Crystal; System; Method; Remark; n_defect for a 10% reduction in κL at 300 K [cm^-3]; n_defect for a 50% reduction in κL at 300 K [cm^-3]
β-Ga2O3; substitutional barium on the gallium site, Ga_tet site, q = -1, direction-averaged, no scattering from free electrons or holes; HSE06 (partly with r2SCAN force constants) + T-matrix and Boltzmann transport; "the same calculation in r2SCAN missed its lab check on dopants that give free carriers; the defect's scattering is probably a little low"; 8.9e+18; 1.8e+20